Computed values

[r²SCAN+U+rVV10] K2MoI4Cl2 in C2/m: mean electron effective mass = 1.90 m_e
[r²SCAN+rVV10] Tl2HgNpI6 in R3: mean electron effective mass = 15.00 m_e
[r²SCAN+rVV10] BSe in Fmm2: mean electron effective mass = 0.38 m_e
[r²SCAN+rVV10] tetragonal C8H6ClNO3 in No. 78: mean electron effective mass = 3.00 m_e
[r2SCAN] seligmannite (PbCuAsS3): mean electron effective mass = 0.50 m_e
[r²SCAN+rVV10] K6Cl5F in C2/m: mean electron effective mass = 0.47 m_e
[r²SCAN+rVV10] K5CuSb2 in R-3m: mean electron effective mass = 0.23 m_e
[r2SCAN] monoclinic Ag3PtRh3O8 in No. 12: mean electron effective mass = 0.68 m_e
[r²SCAN+U] triclinic Gd5Mo2O12 in No. 1: mean electron effective mass = 6.20 m_e
[r2SCAN] rhombohedral LiSmS2 in No. 166: mean electron effective mass = 0.47 m_e
[r²SCAN+rVV10] monoclinic TlHgBr2F in No. 11: mean electron effective mass = 0.86 m_e
[r2SCAN] monoclinic SrMnZrN3 in No. 11: mean electron effective mass = 1.20 m_e
[r²SCAN+rVV10] orthorhombic NaSr2BiS4 in No. 74: mean electron effective mass = 0.40 m_e
[r²SCAN+rVV10] tetragonal Ga2TeS4 in No. 87: mean electron effective mass = 0.42 m_e
[r²SCAN+rVV10] rhombohedral Na2TlSbCl6 in No. 146: mean electron effective mass = 2.50 m_e
[r2SCAN] monoclinic K2Sr3Si3O10 in No. 15: mean electron effective mass = 0.45 m_e
[r²SCAN+rVV10] orthorhombic RbKAuAs in No. 40: mean electron effective mass = 0.36 m_e
[r2SCAN] RaMg(CO3)2 in R-3m: mean electron effective mass = 0.95 m_e
[r²SCAN+rVV10] orthorhombic sodium tin bromide in No. 36: mean electron effective mass = 0.70 m_e
[r²SCAN+U] Mg30SnVO32 in P4/mmm: mean electron effective mass = 0.62 m_e
[r2SCAN] orthorhombic Na2LiVS4 in No. 31: mean electron effective mass = 2.80 m_e
[r²SCAN+rVV10] orthorhombic Cs2RbGaBr4 in No. 74: mean electron effective mass = 0.71 m_e
[r2SCAN] trigonal Cs3Tm(PO4)2 in No. 164: mean electron effective mass = 0.52 m_e
[r²SCAN+U] SrFe3(CO3)4 in R3: mean electron effective mass = 8.80 m_e
[r2SCAN] monoclinic Tl2MnHf2S6 in No. 12: mean electron effective mass = 0.95 m_e
[r²SCAN+rVV10] CsK3ZnSb2 in P63/mmc: mean electron effective mass = 0.42 m_e
[r2SCAN] Na2NpS3 in C2/m: mean electron effective mass = 13.00 m_e
[r2SCAN] rhombohedral NaLi3FeH6 in No. 166: mean electron effective mass = 1.00 m_e
[r2SCAN] tetragonal yttrium oxyselenide in No. 139: mean electron effective mass = 2.80 m_e
[r²SCAN+U] TiGeVO6 in P42nm: mean electron effective mass = 12.00 m_e
[r²SCAN+rVV10] KCuSe in Cmcm: mean electron effective mass = 0.37 m_e
[r²SCAN+rVV10] monoclinic NaBeInF4 in No. 11: mean electron effective mass = 1.10 m_e